Computed values

[r²SCAN+rVV10] 6-cation-layer rutile (P42/mnm) TiO2(101) slab in vacuum, ε∥ = +2% (biaxial), no surface passivation (remark: not checked against measurements; the k-mesh can miss a band edge): E_vac − E_CBM(bulk) averaged over both faces = 4.58 eV
[one-shot HSE06 on r²SCAN+rVV10 orbitals and geometries] a free-standing (001) film of 6 cation layers cut from polar orthorhombic (Pca21) ZrO2, polar axis c, 1×2 cell, with 3 × (F⁻ added on the positive face and O replaced by F on the negative face) per 53 Å² cell (remark: not checked against measurements; the k-mesh can miss a band edge): depth of the bulk conduction band minimum below the vacuum level of the positive polar face = 2.66 eV, χ (bulk CBM, P⁻ surface) = 2.96 eV
[one-shot HSE06 on r²SCAN+rVV10 orbitals and geometries] free-standing β-Ga2O3 (001) slab (C2/m phase) with 6 cation layers, indices referred to a 12.2 × 3.0 × 5.8 Å cell, in-plane lattice parameters optimized, as-cut areas used, clean surfaces (remark: not checked against measurements; the k-mesh can miss a band edge): E_vac − E_CBM(bulk) averaged over both faces = 6.45 eV
[r²SCAN+rVV10] M-phase (P21/c) Hf0.5Zr0.5O2 (-111) film with 5 layers of metal ions and vacuum on both sides, Hf and Zr ordered in alternating planes, 4 × (O → NH) per face per 44 Å² surface cell (remark: not checked against measurements; sensitive to the arrangement of H; the k-mesh can miss a band edge): electron affinity Eea of the termination with the higher vacuum energy, using the bulk conduction band edge = 1.14 eV, EA (bulk band edge, lower-vacuum-level surface) = 0.71 eV
[one-shot HSE06 on r²SCAN+rVV10 orbitals and geometries] free-standing HfO2 slab (parent phase: antipolar orthorhombic Pbca, orientation: (010), cation layers: 8), bare slab, Miller indices for a 10.0 × 5.2 × 5.0 Å cell (remark: not checked against measurements; the k-mesh can miss a band edge): E_vac − E_CBM(bulk) averaged over both faces = 3.88 eV
[r²SCAN+rVV10] a free-standing (210) film of 16 cation layers cut from rock salt (Fm-3m) MgO, bare (remark: not checked against measurements; the k-mesh can miss a band edge): E_vac − E_CBM(bulk) averaged over both faces = -0.14 eV
[r²SCAN+rVV10] freestanding (0001)-oriented α-Al2O3 (corundum structure, R-3c) film 6 cation layers thick, bare slab, Miller indices for a 4.8 × 4.8 × 13.0 Å cell (remark: not checked against measurements; the k-mesh can miss a band edge): E_vac − E_CBM(bulk) averaged over both faces = -0.40 eV
[r²SCAN+rVV10] unsupported (10-10) nanosheet of 8 cation layers taken from the wurtzite polymorph of GaN (P6_3mc), pristine surface (remark: not checked against measurements; the k-mesh can miss a band edge): E_vac − E_CBM(bulk) averaged over both faces = 3.77 eV